Computed values

## zinc-blende SiGe in F-43m, Ag on Si's site, an ordered alloy, charge -1, spin 1, about C3v symmetry
DD-PBE0 on HSE06 geometries results
remark: the ground state is unsure
spin population summed over all Ag atoms: 0.27 electrons
spin population summed over all Ge atoms: 1.15 electrons
spin population summed over all Si atoms: 0.57 electrons